DFT-r2SCAN predicts that a Ga atom (bonded to 4 O; 3.81 Å from the defect) at an O vacancy holding one H (charge -1; as H on metal; the missing O was bonded to 1 Ga and 3 Zn; nearest metals Zn at 1.7 Å, Ga at 1.7 Å, Zn at 1.8 Å, Zn at 2.1 Å and Zn at 3.7 Å) in amorphous Ga-Zn oxide (Ga:Zn = 1:1) (remark: not checked against measurements; a learned potential made the glass; it may ionize in a larger cell; metals trap two of the electrons; without the cell's charged background, about 0.2 eV higher per unit of positive charge; with the core hole its sign may differ) has a ΔEB(Ga 1s, initial state) with respect to the pristine-film Ga average of -0.27 eV and a change in the atom's initial-state Ga 1s binding energy on introducing the defect of 0.01 eV.
DFT-r2SCAN gives a Ga atom (bonded to 4 O; 3.99 Å from the defect) at an O vacancy with one H 2.0 Å away (charge -1; as H on metal; the missing O was bonded to 3 Ga; the metals nearest to the vacant site are Ga at 1.2 Å, Ga at 1.5 Å, Ga at 2.9 Å, Ga at 3.3 Å and Ga at 3.5 Å) in amorphous GaZnO_x (Ga/Zn = 5/1) (remark: not checked against measurements; a learned potential made the glass; metals trap two of the electrons; includes a lasting rearrangement of the glass; without the cell's charged background, about 0.2 eV higher per unit of positive charge; with the core hole its sign may differ) a ΔEB(Ga 1s, initial state) with respect to the pristine-film Ga average of 0.46 eV and a change in the atom's initial-state Ga 1s binding energy on introducing the defect of 0.06 eV.
DFT-r2SCAN gives a Ga atom (bonded to 4 O; 3.29 Å from the defect) at interstitial H (charge -1; as H on metal; nearest metals In at 1.8 Å, In at 2.1 Å, In at 3.1 Å, Ga at 3.3 Å and Ga at 3.3 Å) in amorphous In-Ga oxide (In:Ga = 1:1) (remark: not checked against measurements; a learned potential made the glass; usually not the lowest form at this charge; includes a lasting rearrangement of the glass; without the cell's charged background, about 0.2 eV higher per unit of positive charge; with the core hole its sign may differ) a ΔEB(Ga 1s, initial state) with respect to the pristine-film Ga average of -0.35 eV and a change in the atom's initial-state Ga 1s binding energy on introducing the defect of 0.04 eV.
DFT-r2SCAN gives a Ga atom (bonded to 4 O; 2.72 Å from the defect) at an O vacancy (charge +2; the missing O was bonded to 1 In and 2 Zn; nearest metals Zn at 2.0 Å, In at 2.2 Å, Zn at 2.4 Å, Ga at 2.7 Å and Ga at 2.7 Å) in non-crystalline InGaZnO₄ (remark: not checked against measurements; a learned potential made the glass; without the cell's charged background, about 0.2 eV higher per unit of positive charge; with the core hole its sign may differ) a ΔEB(Ga 1s, initial state) with respect to the pristine-film Ga average of -0.15 eV and a change in the atom's initial-state Ga 1s binding energy on introducing the defect of -0.16 eV.
DFT-r2SCAN gives a Ga atom (bonded to 4 O; to 5 O without the defect; 2.79 Å from the defect) at an O vacancy (charge 0; the missing O was bonded to 1 In and 2 Ga; nearest metals In at 1.7 Å, Ga at 1.8 Å, Ga at 2.8 Å, Ga at 3.1 Å and In at 3.3 Å) in amorphous InGaO_x (In/Ga = 1/2) (remark: not checked against measurements; a learned potential made the glass; includes a lasting rearrangement of the glass; with the core hole its sign may differ) a ΔEB(Ga 1s, initial state) with respect to the pristine-film Ga average of 0.39 eV and a change in the atom's initial-state Ga 1s binding energy on introducing the defect of 0.07 eV.
DFT-r2SCAN predicts that a Ga atom (bonded to 4 O; 2.41 Å from the defect) at interstitial H (charge -1; as a hydroxyl; nearest metals Ga at 2.4 Å, In at 2.4 Å, Ga at 2.5 Å, Zn at 2.6 Å and Ga at 2.7 Å) in non-crystalline In–Ga–Zn oxide with [In]:[Ga]:[Zn] = 1:4:1 (remark: not checked against measurements; a learned potential made the glass; metals trap two of the electrons, and in HSE06 such forms are almost never as stable as charge +1; without the cell's charged background, about 0.2 eV higher per unit of positive charge; with the core hole its sign may differ) has a ΔEB(Ga 1s, initial state) with respect to the pristine-film Ga average of 0.22 eV and a change in the atom's initial-state Ga 1s binding energy on introducing the defect of 0.00 eV.
DFT-r2SCAN predicts that a Ga atom (bonded to 4 O; 3.50 Å from the defect) at an O vacancy (charge 0; the missing O was bonded to 2 Ga and 2 Zn; nearest metals Ga at 1.6 Å, Ga at 1.8 Å, Zn at 2.5 Å, Zn at 2.6 Å and Zn at 2.8 Å) in amorphous GaZnO_x (Ga/Zn = 2/1) (remark: not checked against measurements; a learned potential made the glass; with the core hole its sign may differ) has a ΔEB(Ga 1s, initial state) with respect to the pristine-film Ga average of -0.29 eV and a change in the atom's initial-state Ga 1s binding energy on introducing the defect of -0.01 eV.
DFT-r2SCAN predicts that a Ga atom (bonded to 4 O; 3.02 Å from the defect) at an O vacancy holding one H (charge -1; as H on metal; the missing O was bonded to 1 Ga and 3 Zn; nearest metals Zn at 1.5 Å, Ga at 1.7 Å, Zn at 2.0 Å, Zn at 2.3 Å and Ga at 3.4 Å) in non-crystalline In–Ga–Zn oxide with [In]:[Ga]:[Zn] = 1:3:6 (remark: not checked against measurements; a learned potential made the glass; metals trap two of the electrons, and in HSE06 such forms are almost never as stable as charge +1; without the cell's charged background, about 0.2 eV higher per unit of positive charge; with the core hole its sign may differ) has a ΔEB(Ga 1s, initial state) with respect to the pristine-film Ga average of -0.09 eV and a change in the atom's initial-state Ga 1s binding energy on introducing the defect of -0.05 eV.
DFT-r2SCAN predicts that a Ga atom (with a share of the trapped electrons; neighbours O at 1.95, 2.04 and 2.15 Å; nearest metal Ga at 2.50 Å; 1.75 Å from the defect) at an O vacancy holding one H (charge -1; as H on metal; the missing O was bonded to 3 Ga; nearest metals Ga at 1.8 Å, Ga at 1.8 Å, Ga at 2.0 Å, Ga at 3.3 Å and Ga at 3.6 Å) in amorphous InGaO_x (In/Ga = 1/5) (remark: not checked against measurements; a learned potential made the glass; metals trap two of the electrons, and in HSE06 such forms are almost never as stable as charge +1; without the cell's charged background, about 0.2 eV higher per unit of positive charge; with the core hole its sign may differ) has a ΔEB(Ga 1s, initial state) with respect to the pristine-film Ga average of -0.02 eV and a change in the atom's initial-state Ga 1s binding energy on introducing the defect of -0.71 eV.
DFT-r2SCAN gives a Ga atom (bonded to 4 O; 2.94 Å from the defect) at interstitial H (charge -1; as a hydroxyl; nearest metals In at 2.4 Å, In at 2.7 Å, In at 2.8 Å, Ga at 2.9 Å and In at 3.4 Å) in amorphous In-Ga-Zn oxide (In:Ga:Zn = 10:1:1) (remark: not checked against measurements; a learned potential made the glass; the structure isn't a minimum in HSE06; it may ionize in a larger cell; metals trap two of the electrons, and in HSE06 such forms are almost never as stable as charge +1; includes a lasting rearrangement of the glass; without the cell's charged background, about 0.2 eV higher per unit of positive charge; with the core hole its sign may differ) a ΔEB(Ga 1s, initial state) with respect to the pristine-film Ga average of -0.10 eV and a change in the atom's initial-state Ga 1s binding energy on introducing the defect of 0.03 eV.
DFT-r2SCAN gives a Ga atom (with a share of the trapped electrons; neighbours O at 1.95, 1.97 and 2.05 Å; nearest metal Ga at 2.46 Å; 1.43 Å from the defect) at an O vacancy (charge 0; the missing O was bonded to 3 Ga; nearest metals Ga at 1.4 Å, Ga at 1.5 Å, Ga at 2.8 Å, Ga at 3.2 Å and Ga at 3.3 Å) in amorphous Ga2O3 (remark: not checked against measurements; a learned potential made the glass; with the core hole its sign may differ) a ΔEB(Ga 1s, initial state) with respect to the pristine-film Ga average of 0.41 eV and a change in the atom's initial-state Ga 1s binding energy on introducing the defect of 0.13 eV.
DFT-r2SCAN gives a Ga atom (bonded to 4 O; 2.47 Å from the defect) at an O vacancy holding two H (charge +2; as one H on metal and a hydroxyl; the missing O was bonded to 1 In and 2 Ga; nearest metals Ga at 1.8 Å, In at 2.2 Å, Ga at 2.5 Å, Ga at 3.4 Å and Ga at 3.8 Å) in non-crystalline In–Ga–Zn oxide with [In]:[Ga]:[Zn] = 2:3:1 (remark: not checked against measurements; a learned potential made the glass; without the cell's charged background, about 0.2 eV higher per unit of positive charge; with the core hole its sign may differ) a ΔEB(Ga 1s, initial state) with respect to the pristine-film Ga average of 0.14 eV and a change in the atom's initial-state Ga 1s binding energy on introducing the defect of 0.47 eV.
DFT-r2SCAN gives a Ga atom (bonded to 5 O; 3.99 Å from the defect) at interstitial H (charge -1; as a hydroxyl; nearest metals Ga at 2.5 Å, In at 2.7 Å, In at 2.9 Å, In at 2.9 Å and In at 3.0 Å) in amorphous In-Ga-Zn oxide (In:Ga:Zn = 3:2:1) (remark: not checked against measurements; a learned potential made the glass; it may ionize in a larger cell; metals trap two of the electrons, and in HSE06 such forms are almost never as stable as charge +1; includes a lasting rearrangement of the glass; without the cell's charged background, about 0.2 eV higher per unit of positive charge; with the core hole its sign may differ) a ΔEB(Ga 1s, initial state) with respect to the pristine-film Ga average of 0.03 eV and a change in the atom's initial-state Ga 1s binding energy on introducing the defect of -0.07 eV.
DFT-r2SCAN gives a Ga atom (bonded to 4 O; 3.94 Å from the defect) at interstitial H (charge -1; as H on metal; nearest metals Zn at 1.7 Å, Zn at 1.9 Å, Zn at 2.5 Å, Zn at 2.8 Å and Zn at 3.1 Å) in amorphous In-Ga-Zn oxide (In:Ga:Zn = 2:1:3) (remark: not checked against measurements; a learned potential made the glass; usually not the lowest form at this charge; includes a lasting rearrangement of the glass; without the cell's charged background, about 0.2 eV higher per unit of positive charge; with the core hole its sign may differ) a ΔEB(Ga 1s, initial state) with respect to the pristine-film Ga average of -0.25 eV and a change in the atom's initial-state Ga 1s binding energy on introducing the defect of -0.05 eV.
DFT-r2SCAN gives a Ga atom (bonded to 4 O; to 6 O without the defect; 2.54 Å from the defect) at an O vacancy (charge 0; the missing O was bonded to 3 In and 1 Ga; nearest metals In at 1.5 Å, In at 2.4 Å, Ga at 2.5 Å, In at 2.6 Å and In at 2.8 Å) in amorphous InGaO_x (In/Ga = 3/1) (remark: not checked against measurements; a learned potential made the glass; it may ionize in a larger cell; includes a lasting rearrangement of the glass; with the core hole its sign may differ) a ΔEB(Ga 1s, initial state) with respect to the pristine-film Ga average of 0.22 eV and a change in the atom's initial-state Ga 1s binding energy on introducing the defect of 0.19 eV.
DFT-r2SCAN gives a Ga atom (neighbours O at 1.83, 1.90 and 1.92 Å; H at 1.59 Å; nearest metal In at 3.18 Å; 1.59 Å from the defect) at an O vacancy holding two H (charge +2; as one H on metal and a hydroxyl; the missing O was bonded to 1 In and 2 Ga; nearest metals Ga at 2.0 Å, Ga at 2.1 Å, In at 2.4 Å, In at 3.0 Å and Ga at 3.7 Å) in amorphous InGaO_x (In/Ga = 2/1) (remark: not checked against measurements; a learned potential made the glass; without the cell's charged background, about 0.2 eV higher per unit of positive charge; with the core hole its sign may differ) a ΔEB(Ga 1s, initial state) with respect to the pristine-film Ga average of 0.41 eV and a change in the atom's initial-state Ga 1s binding energy on introducing the defect of 0.23 eV.
DFT-r2SCAN gives a Ga atom (bonded to 4 O; 2.69 Å from the defect) at an O vacancy holding one H (charge -1; as H on metal; the missing O was bonded to 1 In, 1 Ga and 1 Zn; nearest metals Ga at 1.5 Å, Zn at 1.9 Å, In at 2.0 Å, Zn at 3.4 Å and Zn at 3.7 Å) in non-crystalline In–Ga–Zn oxide with [In]:[Ga]:[Zn] = 2:1:2 (remark: not checked against measurements; a learned potential made the glass; it may ionize in a larger cell; metals trap two of the electrons, and in HSE06 such forms are almost never as stable as charge +1; without the cell's charged background, about 0.2 eV higher per unit of positive charge; with the core hole its sign may differ) a ΔEB(Ga 1s, initial state) with respect to the pristine-film Ga average of 0.26 eV and a change in the atom's initial-state Ga 1s binding energy on introducing the defect of 0.20 eV.
DFT-r2SCAN predicts that a Ga atom (bonded to 4 O; 1.84 Å from the defect) at an O vacancy (charge +2; the missing O was bonded to 1 Ga and 2 Zn; nearest metals Ga at 1.8 Å, Zn at 2.1 Å, Zn at 2.5 Å, Zn at 3.2 Å and Zn at 3.6 Å) in amorphous GaZnO_x (Ga/Zn = 1/5) (remark: not checked against measurements; a learned potential made the glass; without the cell's charged background, about 0.2 eV higher per unit of positive charge; with the core hole its sign may differ) has a ΔEB(Ga 1s, initial state) with respect to the pristine-film Ga average of 0.24 eV and a change in the atom's initial-state Ga 1s binding energy on introducing the defect of 0.40 eV.